Calculations on GaZnMg [I4mm, #107] with DFT (LDA) yield a calculated E_gap of 0.00 eV. With MACE-MPA-0 (machine-learned potential), we obtain for BiTaSrO6 [P312, #149] a ΔHf of -2.32 eV per atom. Calculations on In2Ba3As2P2 [Cm, #8] (+1.5% isotropic strain within the (001) plane) with r2SCAN0 yield a calculated E_gap of 1.69 eV. Calculations on YBO2Se [Cmc21, #36] with DFT-r2SCAN yield a calculated smallest direct gap of 3.275 eV.